Crystal & Case & Functional & Remark & Impurity segregation energy from substitutional solution in bulk molybdenum, energetically most favourable site (negative if bound) [eV] \\
\hline
Cu segregant at the N-terminated Mo(110)/WC-type TaN(0001) coincidence interface & 1 solute per 1.05 nm², 15:14 surface unit cell match, twist angle 0.4°, TaN strain 1.4% and -0.7% & DFT-r2SCAN & not checked against measurements; an idealized interface, with no sites tried inside the TaN & -0.44 \\